DFT results

Task: estimate the r2SCAN+rVV10//rev-vdW-DF2 result for splitting of CHCHCCHCH* into co-products CHCHC* and C2H2* on the (110) face of molybdenum (remark: the same calculation in rev-vdW-DF2 missed its lab check).
Answer: activation energy from the adsorbed reactant 0.61 eV

Task: estimate the harmonic transition-state theory on r2SCAN+rVV10//rev-vdW-DF2 result for CCN* → CN* + C* on Ir(211) (remark: the same calculation in rev-vdW-DF2 missed its lab check on barriers).
Answer: log10 of the forward rate coefficient in s⁻¹ at 200 °C 3.6, log10 of the forward rate coefficient in s⁻¹ at 300 °C 5.2, log10 of the forward rate coefficient in s⁻¹ at 400 °C 6.4 and log10 of the reverse rate constant in s⁻¹ at 300 °C, per site at unit coverages -1.3

Q: What does r2SCAN+rVV10 give for the perovskite phase of SrTiO3 ((001)-oriented film under -0.5% biaxial strain, space group I4cm, pseudocubic setting with a ≤ b) (remark: not checked against measurements; functionals disagree on whether it's polar; the cell is polar, so this may be a frozen ferroelectric's response; omits the quantum motion that keeps real SrTiO3 non-polar)?
A: The ionic polarisation using formal charges is 7.9 μC/cm².

Q: What does optB88-vdW//rev-vdW-DF2 give for CuH adsorbed on Al-terminated θ-CuAl2(001) (remark: the same calculation in rev-vdW-DF2 missed its lab check)?
A: The E_f relative to Cu(s) and H2(g) is 0.05 eV.

Q: What does DD-r2SCAN give for Mo_i in hexagonal GaN (spin magnetic moments of 2 and 1 μB in charge states +2 and +1, respectively)?
A: The total mass-weighted distortion ΔQ (+2/+1) is 5.55 amu^½ Å and the maximum atomic displacement between charge states +2 and +1 is 0.50 Å.

Task: estimate the DFT-HSE06 result for the wurtzite polymorph of Al0.75Sc0.25N with As substituting for 2.08 of every 100 anions (0 GPa, Al36Sc12N47As quasirandom supercell, single configuration).
Answer: static dielectric constant perpendicular to c at fixed strain 9.15 and ε_33^S (static) 12.29

Task: estimate the RPBE on r2SCAN+rVV10 geometries result for single Mo atom on freestanding pristine monolayer 1H-MoSe2 (remark: not checked against measurements; a trap on the path costs more to leave; assumes that the spin changes freely).
Answer: through-sheet diffusion barrier from where the atom lands 0.57 eV

Task: estimate the transition-state theory on rev-vdW-DF2//r2SCAN+rVV10 result for the reaction O-H* + HfCl4 → O-HfCl3* + HCl at a full inhibitor layer of butanethiol (bound by BuSH → C4H9S* + H*; 0.7 per nm²) on dried a-SiO2 with strained, exposed Si sites and 1.4 free OH/nm² (at a gas pressure of 10 Pa, in a 1.45 nm² simulation cell) (remark: not checked against measurements; one patch of a glass that a learned potential made; the slab has a lower form; with estimated vibrations).
Answer: log10 of the site-normalized net reaction rate in s⁻¹ at 150 °C, with competing channels neglected 1.6, log10 of the site-normalized net reaction rate in s⁻¹ at 250 °C, with competing channels neglected 1.2 and log10 of the site-normalized net reaction rate in s⁻¹ at 350 °C, with competing channels neglected 0.9

Q: What does r2SCAN on r2SCAN+rVV10 geometries give for the reaction Si-N + NH3 → Si-NH2 + H-N of one molecule with one Si-N bond in a-SiBCN (8 at.% H, Si28B24N54C8H10 supercell) (for cleavage of one 1.84 Å bond chosen for its low transition- and final-state energies, with attack on Si bound to 4 N and the leaving N bridging 3 Si at 108° and 129° to the cleaved bond) (remark: barely checked against measurements; the glass is a bond-switching model; this glass's gap and easiest reactions may be those of defects; probably about 0.2 eV too low, to judge by coupled cluster on molecules)?
A: The energy of the activated complex relative to the free gas and the bare glass is -0.49 eV and the energy barrier relative to the most stable pre-reaction complex at the bond is 0.64 eV.

Q: What does harmonic transition-state theory on r2SCAN+rVV10//rev-vdW-DF2 give for Mo(NH3)F2* → Mo(NH3)F* + F* on the Mo/N-terminated β-Mo2N(001) surface (remark: the same calculation in rev-vdW-DF2 missed its lab check on barriers)?
A: The log10 of the forward rate coefficient in s⁻¹ at 200 °C is 3.9, the log10 of the forward rate coefficient in s⁻¹ at 300 °C is 5.4, the log10 of the forward rate coefficient in s⁻¹ at 400 °C is 6.5 and the log10 of the reverse rate constant in s⁻¹ at 300 °C, per site at unit coverages is 10.1.

Q: What does DFT-PBEsol give for polar orthorhombic (Pca21) ZrO2 with In on 6.25% of the cation sites and Ta on 6.25% of the cation sites (stress-free, one quasi-random Zr28In2Ta2O64 cell, uniform polarization reversal with oxygen crossing the cation planes, through Pbcm) (remark: not checked against measurements)?
A: The energy barrier to polarisation reversal, ΔE_b is 131.8 meV per formula unit, the reaction energy of polarization switching, E_final − E_initial, without dopant rearrangement is 0.6 meV per formula unit and the ½ΔP on switching, c-axis component is 66.9 μC/cm².

Q: What does r2SCAN+rVV10 give for an F atom (in F4W; bonded to W; F-W 1.87 Å) of reacted WF6 (split into F4W (on Al and N) and 2 × F (on Al)) on bare AlN (10-10) substrate (adsorption density 1.08 nm⁻²) (remark: other products may be lower)?
A: The Δz above the uppermost heavy atom of the adsorbate-free surface is 3.2 Å.

Task: estimate the r2SCAN+rVV10 on rescaled rev-vdW-DF2 geometries result for Sb substituting for one Al atom at a depth of 4.7 Å in Al(111) (remark: the same calculation in rev-vdW-DF2 missed its lab check on pure metals).
Answer: substitutional impurity formation energy (μ_Sb set by gaseous SbH3 minus 3/2 H2, μ_Al by bulk solid Al) -0.10 eV

Task: estimate the rev-vdW-DF2 result for the reaction CH3C(CH)CHC(CH3)CH2O* + O* → CH3C(C)CHC(CH3)CH2O* + OH* on Ru(10-11) (remark: this method missed its lab check).
Answer: activation energy E_a (reference: reactants adsorbed separately) 1.34 eV

Task: estimate the DFT-HSE06 result for Al on Hf's site next to a vacancy of O in HfZrO4 [Pc] (polar orthorhombic phase, Hf and Zr in alternate (001) planes, charge 0, spin 1/2, on the O site with 2 Hf and 2 Zr at a mean 2.19 Å, about C1 symmetry, nucleus: O with 2 Zr at 2.04 to 2.12 Å and 1 Hf at 2.14 Å, 5.13 Å from the atom with the most spin).
Answer: ¹⁷O principal hyperfine coupling constant (smallest in magnitude) -7.65 MHz, intermediate-magnitude principal value of the ¹⁷O hyperfine tensor -7.70 MHz, largest-magnitude principal value of the ¹⁷O hyperfine tensor -12.9 MHz and core contribution to the ¹⁷O Fermi contact term 1.10 MHz

Task: estimate the HSE06-D3(BJ)//r2SCAN+rVV10 result for the etch step *OH + *OH → *O + H2O(g) (H2O forming from OH and a neighbouring OH; once the site has reacted with 2 HF) on pristine α-Al2O3(0001) (cell area 1.37 nm²) (remark: not checked against measurements; a better way to the gas may need less).
Answer: product desorption energy 1.34 eV